| formula | symmetry | system | method | remark | strontium-87 hyperfine tensor eigenvalue closest to zero [MHz] | intermediate-magnitude principal value of the ⁸⁷Sr hyperfine tensor [MHz] | ⁸⁷Sr A-tensor principal value A3 (ordered by increasing magnitude) [MHz] |
|---|---|---|---|---|---|---|---|
| ordered Hf0.5Zr0.5O2 | Pc | Sr–vacancy defect pair (Sr_Hf–V_O), polar orthorhombic phase, Hf and Zr in alternate (001) planes, charge -1, spin 1/2, on the O site with 2 Hf and 1 Zr at a mean 2.11 Å, about C1 symmetry, nucleus: Sr with 7 O at 2.33 to 2.89 Å, part of the defect, 3.67 Å from the atom with the most spin | HSE06 hybrid DFT | the isotropic part lacks core polarization | -51.6 | -51.9 | -71.4 |